Simulation summary

## orthorhombic LuCuB₅O₁₀ [Ibam]
r²SCAN results
effective density of valence states at 300 K: 2.4e+20 per cm³
distance to the next valence band of its spin: 0.04 eV
distance to the valence top of the other spin: 0.23 eV

## monoclinic In₃Sn₂GeTe₆ [C2/m]
r²SCAN+rVV10 results
calculated band gap: 0.00 eV

## hexagonal Rb₅AgP₂ [P6₃/mmc]
r²SCAN+rVV10 results
energy above hull: 0.0 meV/atom
cohesive energy: 2.16 eV/atom
density: 3.45 g/cm³

## tetragonal WPt₃ [I4/mmm]
r²SCAN results
resistivity times mean free path along worst axis: 16.3 ×10⁻¹⁶ Ω m²

## orthorhombic Ni₅RhPt₆ [Immm]
r²SCAN results
energy of formation: -0.11 eV per atom

## monoclinic K₂MnP₂O₇ [P2₁/c]
r²SCAN+U results
shear modulus: 32.1 GPa
Young's modulus: 82.0 GPa
Poisson ratio: 0.28
density: 3.14 g/cm³
hydrostatic bulk modulus: 60.1 GPa
universal anisotropy index: 0.40

## BaPt3Si [P4mm]
r²SCAN results
resistivity times mean free path along worst axis: 36.0 ×10⁻¹⁶ Ω m²

## orthorhombic La₂Ir₂In [Immm]
r²SCAN results
plasma frequency: 3.27 eV
rms Fermi velocity: 3.71 ×10⁵ m/s
resistivity times mean free path: 18.4 ×10⁻¹⁶ Ω m²
lowest plasma frequency: 2.55 eV
highest plasma frequency: 4.22 eV
resistivity times mean free path along best axis: 11.7 ×10⁻¹⁶ Ω m²